Computed values

beta-Ga2O3 (space group C2/m)
functional: hybrid DFT (HSE06)
computed energy band gap: 4.18 eV
measured: band gap = 4.85 eV (β, approximate)